| formula | symmetry | case | method | result |
|---|---|---|---|---|
| K3SiTe3 | C2/m | neutral silicon monovacancy, 28-atom supercell, referenced to the pure elements | PET-OMat-S (machine-learned potential) | E_f 2.51 eV |
| SrCaSn2Te4 | P2/m | - | r²SCAN0 | computed widest DOS gap near the Fermi level EF 2.413 eV; computed gap between the highest occupied and lowest unoccupied levels 2.413 eV |